Simulation summary

Within DFT (PBEsol), a (110) slab of tantalum phosphide (TaP) (I41md) (8.3 Å thick) is found to have a work function Φ of 4.10 eV.